Calculated properties

GeSiO₄ in I4̄, No. 82 by PW91 → formation energy -2.2 eV atom⁻¹